Computed values

Crystal, Symmetry, System, Theory, Remark, Principal value of A(⁶⁹Ga) closest to zero [MHz], ⁶⁹Ga principal hyperfine coupling constant (second largest in magnitude) [MHz], ⁶⁹Ga principal hyperfine coupling constant (largest in magnitude) [MHz]
hexagonal gallium nitride, -, "Ca dopant on a Ga site paired with a Sc dopant on a Ga site, charge 0, spin 1/2, about C1 symmetry, nucleus: Ga with 4 N at 1.93 to 1.95 Å, 3.36 Å from the atom with the most spin", HSE06 hybrid DFT, the isotropic part lacks core polarization, -9.67, -11.1, -11.5
β-gallium oxide, #12, "In dopant on a Ga site paired with a Mg dopant on a Ga site, charge +1, spin 1, on the Ga site with 6 O at a mean 2.00 Å and the Ga site with 6 O at a mean 2.00 Å, about C1 symmetry, nucleus: Ga with 4 O at 1.81 to 1.91 Å, 3.65 Å from the atom with the most spin", HSE06 hybrid DFT, the isotropic part lacks core polarization, -37.6, -40.0, -41.8